Computed values

| formula | space group | functional | lattice constant a [Å] | lattice constant b [Å] | lattice constant c [Å] |
|---|---|---|---|---|---|
| CoTlCrO₄ | Imma, No. 74 | PBE+U | 6.195 | 6.237 | 9.005 |